When the reaction O2* → 2 O* on Ru(0001) precovered with 1.3 hfac per nm² (1.59 nm² cell, hfac: hexafluoroacetylacetonate) is calculated with RPBE//rev-vdW-DF2 (remark: no saddle was found on the path; the top lies below the separated reactants or products), the energy of the proposed path's top above the separately adsorbed products is 3.87 eV.